Simulation summary

A C atom (in a molecule with no bond to the surface; bonded to H, 2 C and Hf; one of 8 alike) of intact adsorbed Hf(MeCp)2Me(OMe) on silanol-terminated SiO2 (α-cristobalite, (101) face) with 4.9 single ≡Si–OH sites per nm² (coverage 0.61 × 10¹⁴ cm⁻²) was studied in HSE06 ΔSCF on r2SCAN+rVV10 geometries (remark: not checked against measurements), where its core-level C 1s binding-energy shift (relative to C bonded to H, 2 C and Hf in gaseous Hf(MeCp)2Me(OMe), 1.41, 1.42 and 2.50 Å from its heavy neighbours) equals 0.13 eV. A C atom (in C9H9O3Ru; bonded to 3 C and Ru, and to Ru of the surface) of the adsorbed product of the step Ru(dmbd)(CO)3 → C9H9O3Ru* + H* (Ru(dmbd)(CO)3 dissociates at a C-H bond of one of the diene's methyls; dmbd = 2,3-dimethylbutadiene) on adsorbate-free Ru(0001) (coverage 0.99 × 10¹⁴ cm⁻²) was studied in RPBE ΔSCF on r2SCAN+rVV10 geometries (remark: not checked against measurements; the product may have lower forms), where its core-level C 1s binding-energy shift (relative to C bonded to 3 C and Ru in gaseous Ru(dmbd)(CO)3, after adding the adsorbate-free surface's work function) equals -1.01 eV.